Simulation summary

gas-phase reaction CoF2 + H2 → CoHF + HF by CCSD(T)//PBE0-D3(BJ) (remark: not checked against measurements; the program warned about an electronic state) -> enthalpy of reaction at 298 K 75.3 kJ mol⁻¹